DFT results

crystal & space group & functional & calculated smallest direct gap [eV] \\
\hline
GaAlN2 & P3m1 & DD-RSH-CAM & 4.807 \\